cubic Y2O3 [Ia-3], vacancy of Y, charge +1, spin 1, on the Y site with 6 O at a mean 2.28 Å, about C1 symmetry, nucleus: Y with 6 O at 2.23 to 2.32 Å, 2.28 Å from the atom with the most spin by HSE06 (remark: the state is in doubt; the isotropic part lacks core polarization) → A_iso(⁸⁹Y) 2.59 MHz, A_dip(⁸⁹Y) (A∥ = A_iso + 2A_dip) -0.44 MHz
monoclinic HfO2, Y on the Hf site, charge 0, spin 1/2, about C1 symmetry, nucleus: Y with 7 O at 2.16 to 2.37 Å, part of the defect, 2.37 Å from the atom with the most spin by PBEsol on HSE06 geometries (remark: a lower, rearranged state exists; the isotropic part lacks core polarization) → A_iso(⁸⁹Y) 2.37 MHz, A_dip(⁸⁹Y) (A∥ = A_iso + 2A_dip) -0.03 MHz
4H-SiC [P63mc], Y on Si's site, 4H polytype, charge 0, spin 1/2, on the quasi-cubic site of Si, about Cs symmetry, nucleus: Y with 5 C at 2.20 to 2.91 Å, part of the defect, 2.23 Å from the atom with the most spin by HSE06 (remark: the isotropic part lacks core polarization) → A_iso(⁸⁹Y) -7.46 MHz, A_dip(⁸⁹Y) (A∥ = A_iso + 2A_dip) -13.4 MHz
diamond cubic Si, interstitial Y atom, charge +1, spin 1, about C3v symmetry, nucleus: Y with 10 Si at 2.56 to 2.87 Å, part of the defect and with the most spin by DD-PBE0 on HSE06 geometries (remark: hardly checked against measurements for such a metal; the ground state is unsure; the orbital term is left out, and may be large; the isotropic part lacks core polarization) → A_iso(⁸⁹Y) -0.21 MHz, A_dip(⁸⁹Y) (A∥ = A_iso + 2A_dip) 0.61 MHz
β-Si3N4 [No. 176], Y on the Si site, charge -2, spin 1/2, about Cs symmetry, nucleus: Y with 5 N at 2.11 to 2.75 Å, part of the defect and with the most spin by DD-PBE0 on HSE06 geometries (remark: hardly checked against measurements for such a metal; this charge is never the stable one; the orbital term is left out, and may be large; the isotropic part lacks core polarization) → A_iso(⁸⁹Y) -19.0 MHz, A_dip(⁸⁹Y) (A∥ = A_iso + 2A_dip) -6.47 MHz
alpha-Al2O3 [R-3c], Y on Al's site, charge +1, spin 1/2, about C1 symmetry, nucleus: Y with 8 O at 2.06 to 3.07 Å, part of the defect, 4.19 Å from the atom with the most spin by PBEsol on HSE06 geometries (remark: the isotropic part lacks core polarization) → A_iso(⁸⁹Y) -3.37 MHz, A_dip(⁸⁹Y) (A∥ = A_iso + 2A_dip) -4.35 MHz
bixbyite In2O3, Y on the In site, charge +1, spin 1/2, on the In site with 6 O at a mean 2.19 Å, about C2 symmetry, nucleus: Y with 6 O at 2.19 to 2.30 Å, part of the defect, 3.69 Å from the atom with the most spin by PBEsol on HSE06 geometries (remark: the isotropic part lacks core polarization) → A_iso(⁸⁹Y) 0.16 MHz, A_dip(⁸⁹Y) (A∥ = A_iso + 2A_dip) 0.07 MHz